Simulation summary

[HSE] ZnGaInO4 [P2/m, No. 10], zinc on the indium site, Ga and Zn ordered in rows, charge 0, spin 1/2, on the In site with 6 O at a mean 2.19 Å, about C2h symmetry, nucleus: In with 6 O at 2.16 to 2.23 Å, 2.18 Å from the atom with the most spin, mean of 4 alike (remark: the isotropic part lacks core polarization): smallest-magnitude principal component of the indium-115 hyperfine interaction = -36.7 MHz, indium-115 hyperfine tensor eigenvalue with the second-largest absolute value = -37.0 MHz, largest-magnitude principal value of the ¹¹⁵In hyperfine tensor = -37.9 MHz
[HSE] bixbyite In2O3 [Ia-3, No. 206], lithium substituting for indium, charge -1, spin 1/2, on the In site with 6 O at a mean 2.19 Å, about C1 symmetry, nucleus: In with 6 O at 2.11 to 2.20 Å, 2.17 Å from the atom with the most spin (remark: this charge is never the stable one; the isotropic part lacks core polarization): smallest-magnitude principal component of the indium-115 hyperfine interaction = -106 MHz, indium-115 hyperfine tensor eigenvalue with the second-largest absolute value = -109 MHz, largest-magnitude principal value of the ¹¹⁵In hyperfine tensor = -117 MHz